## La3ScO6 (space group R3)
r2SCAN results
hole effective mass (harmonic mean over directions): 1.624 mₑ

## MgO, +0.8% biaxial strain in the (001) plane
GLLB-SC results
hole effective mass (harmonic mean over directions): 0.942 mₑ